Simulation summary

Formula  Symmetry  Method  Re ε_r at 633 nm wavelength  Imaginary relative permittivity (2nk) at 633 nm
Rh5Pt  P4/mmm  r²SCAN  -37  31
ordered Ta0.5Nb0.5SiSb  P4mm  r²SCAN  19  16
Cu2IrGa  P4/mmm  r²SCAN  -7.3  18
Mg2Ga8Al  P4/mmm  r²SCAN  -43  29